## a-In-Ga-O (cation ratio In:Ga = 1:1), O atom (neighbours In at 2.13 Å (which has 6 O), In at 2.14 Å (5 O), In at 2.16 Å (6 O)), melt-quench model no. 5, without defects
LAK ΔSCF on r2SCAN geometries results
remark: not checked against measurements; a learned potential made the glass
core-level O 1s binding-energy shift (relative to its element's mean in the defect-free film): -0.64 eV

## Cl loss from MoOCl* to give MoO* and Cl* on the Si-terminated (110) facet of Mo3Si already carrying 14.8 Si adatoms per nm², periodic surface cell of 1.35 square nanometres
rev-vdW-DF2 results
remark: this method missed its lab check on clean surfaces' barriers; the layer has a lower arrangement that the search missed; the surface itself rearranges
energy of the transition state less that on the clean surface, both relative to the gas: -0.36 eV